Task: estimate the PBEsol ΔSCF on r2SCAN+rVV10 geometries result for a Cl atom (in Cl3MoO; bonded to Mo, and to 3 Mo of the surface) of the adsorbed product of the step MoOCl4 → MoOCl3* + Cl* on bare (110)-oriented molybdenum surface (areal coverage of 0.89 per square nanometer) (remark: not checked against measurements; the product may have lower forms).
Answer: ΔEB(Cl 2p3/2) relative to Mo-bonded Cl in MoOCl4 gas with the surface's pre-adsorption work function added -1.49 eV

Task: estimate the r²SCAN result for vacancy-mediated copper diffusion on the zinc sublattice in wurtzite zinc(II) oxide (space group P63mc, no. 186) (path: the lowest for long-range travel within one plane, charge -2) (remark: a rival form or path lies close; not checked against measurements).
Answer: migration volume (positive if pressure raises the barrier) -5.8 Å3

Q: What does r²SCAN give for a Ga atom (with a share of the trapped electrons; neighbours O at 1.84, 1.87, 1.90 and 1.91 Å; nearest metal In at 3.07 Å; 2.26 Å from the defect) at an O vacancy (charge 0; the missing O was bonded to 1 In, 1 Ga and 1 Zn; nearest metals In at 1.8 Å, Zn at 1.9 Å, Ga at 2.3 Å, In at 2.9 Å and In at 3.5 Å) in amorphous InGaZnO4 (a-InGaZnO4) (remark: a learned potential made the glass)?
A: The ns(defect) − ns(no defect) within the same atom's sphere is 0.05.

Task: estimate the r2SCAN+rVV10 result for a shorted capacitor of polar (Pca21) Hf0.5Zr0.5O2 (001) between Ir(110) electrodes (8 cation planes thick, ordered alloy, fcc Ir strained to fit the film, abrupt single-domain model, polarization counted from cubic fluorite, planes counted from the interface that the polarization points away from) (remark: not checked against measurements).
Answer: plane-resolved DOS at E = EF in cation plane no. 1 0.048 per eV per cation, plane-resolved DOS at E = EF in cation plane no. 2 0.0037 per eV per cation, plane-resolved DOS at E = EF in cation plane no. 3 0.00020 per eV per cation, plane-resolved DOS at E = EF in cation plane no. 4 1.5e-05 per eV per cation, plane-resolved DOS at E = EF in cation plane no. 5 2.7e-05 per eV per cation and plane-resolved DOS at E = EF in cation plane no. 6 0.00036 per eV per cation